Calculated properties

[r2SCAN on HSE06 geometries] monoclinic ZrO2 in #14, defect pair of silicon substituting for zirconium and hydrogen in an interstitial position, charge 0, spin 1/2, about C1 symmetry, nucleus: Zr with 7 O at 2.04 to 2.27 Å, 3.37 Å from the atom with the most spin (remark: this charge is never the stable one): e²qQ/h (⁹¹Zr) = -15.6 MHz, Voronoi atomic spin population ρ = 0.009 electrons